Task: estimate the BEEF-vdW result for a Mo_Ti center (13-fold site) in monoclinic ZrTi4Ir intermetallic (space group C2/m, no. 12) (on 1 of 24 sublattice sites).
Answer: N(E) within ~0.4 eV of EF 1.162 states/eV per atom